First-principles data

We ran LAK on r2SCAN geometries on an O atom (bonded to 3 In and 1 Ga; 2.73 Å from the defect) at an O vacancy holding two H (charge 0; as two H on metals; the missing O was bonded to 4 In; nearest metals In at 2.1 Å, In at 2.2 Å, In at 2.3 Å, In at 2.4 Å and Ga at 3.2 Å) in In-Ga-Zn oxide (amorphous, 4:1:1 metal atomic ratio) (remark: such values missed their lab check; a learned potential made the glass; the sign means little, as η is near 1) and found that its ¹⁷O NMR quadrupolar coupling parameter C_Q is -3.04 MHz.

We ran LDA on the polar orthorhombic Pca21 phase of HfO₂ in which yttrium replaces 6.25% of the cations, filling consecutive cation planes normal to c one at a time, and 1.56% of the oxygen atoms are removed for charge balance (mechanically free, Hf₃₀Y₂O₆₃ cell, lowest of the unconstrained pathways found for reversing the polarization of 32 formula units) (remark: not checked against measurements) and found that its switching barrier Eb is 49.5 meV per formula unit.

When the reaction SiH3Cl* → SiH3* + Cl* on Si-terminated PtSi(011) (axes b < a < c) precovered with 3.8 CH3 per nm² (1.58 nm² cell) is calculated with rev-vdW-DF2 (remark: this method missed its lab check on clean surfaces' barriers), the activation energy from the adsorbed reactant is 0.51 eV, the reverse activation barrier from the separately adsorbed products is 1.90 eV, the apparent activation energy relative to the gas-phase reactant is 0.16 eV and the coverage-induced shift of the transition-state energy from its clean-surface value, both relative to the gas phase is 0.04 eV.

When a regular Si-O bond near the interface of nitrided SiO2 on Si0.75Ge0.25(110) strained to Si (0.0 Å into the amorphous SiO2 from interface 1, total charge 0, reaction: among the atoms of Si-O + H2, a step that breaks H-H and forms Si-H and O-H) is calculated with r2SCAN + harmonic transition-state theory (remark: one path at one site in one model; a more direct path may be much lower; only H's modes are counted; no tunnelling; not checked against measurements), the hydrogen/deuterium rate ratio of the forward reaction at 125 °C is 2.1, the hydrogen/deuterium rate ratio of the forward reaction at 400 °C is 2.0, the KIE (kH/kD) of the reverse reaction at 125 °C is 3.9 and the KIE (kH/kD) of the reverse reaction at 400 °C is 2.5.

We ran transition-state theory on r2SCAN+rVV10 on one H2O molecule in amorphous-phase SnO₂ (remark: not checked against measurements; a learned potential made the glass; may hold only below about 10^3 Pa; for the intact gas, which may also react with the glass; may be too low, as a cell with no path isn't counted; uncertain by an order of magnitude or more; a real film may be far more permeable; in some cells the barrier is only a lower bound for its path) and found that its decadic logarithm of the gas permeability coefficient in mol/(m s Pa), dilute gas at 25 °C, median from a single cell is -59.5.

When an O vacancy (charge 0; 1.9 Å into the amorphous HfO2 from the interface; nearest its centre are O at 1.0 Å, Hf at 2.3 Å and Hf at 2.3 Å) in a stack of a-HfO₂ on a-InGaZnO₄ is calculated with PBEsol on HSE06 geometries (remark: atoms' shifts narrowly missed their lab check; one small model of the interface; includes a wider rearrangement of the stack; atoms move off their sites; the carrier is trapped on other atoms nearby), the change in initial-state O 1s binding energy caused by the defect at one atom 3.5 Å from its centre is 0.04 eV, the initial-state ΔBE(Hf 4f) due to the defect (single atom, lower ΔBE of 2 site types 3.6 Å from defect center) is -0.01 eV, the defect-induced ΔEB(Hf 4f) (initial state, one atom 3.6 Å from the defect center, higher of 2 distinct values there) is 0.15 eV, the initial-state ΔBE(O 1s) due to the defect (single atom, lower ΔBE of 2 site types 3.7 Å from defect center) is -0.57 eV and the defect-induced ΔEB(O 1s) (initial state, one atom 3.7 Å from the defect center, higher of 2 distinct values there) is -0.06 eV.

We ran optB88-vdW//rev-vdW-DF2 on Si₂H₆ adsorbed on the Si-terminated NbSi₂(101̄2) surface pre-covered by 6.5 Br nm⁻² (1.53 nm² of surface per periodic cell) (remark: the same calculation in rev-vdW-DF2 missed its lab check on clean surfaces; the surface itself rearranges; an adsorbed state may be short-lived; it may split as it lands; it binds differently on the clean surface) and found that its adsorption energy penalty vs. the clean surface (positive = weaker binding) is 0.37 eV.

When the band of the O-H stretch of weakly hydrogen-bonded OH bonded to Si (one mode per cell) at the reacting site after the step O-H* + O-MoOCl3* → (O)2MoOCl2* + HCl (earlier: MoOCl4 binds at O-H and loses Cl as HCl) on SiO₂ (amorphous, surface OH: 4.1 nm⁻²) (cell covering 1.5 square nanometres) is calculated with r2SCAN+rVV10 (remark: such values missed their lab check in r2SCAN+rVV10; one small patch, and a learned potential made the glass; the product may have lower forms; rough for a hydrogen-bonded group), the anharmonic wavenumber ν̃_anh (Morse approximation) is 3407 cm-1.